At the DFT-r2SCAN level, BaSr3Nb4O12 [P4/mmm, #123] shows a DOS at E_F of 0.25 per eV per atom.